Computed values

## Sn on Zn's site near the interface of amorphous Al2O3 on ZnO(11-20), at a depth of 2.3 Å in the ZnO from interface 1
HISS results
remark: one site in one model; shallow levels aren't counted
most stable defect charge state with the Fermi energy at the valence-band maximum of ZnO: 2 e
stable charge state for the Fermi level at the ZnO conduction band minimum: 0.00 e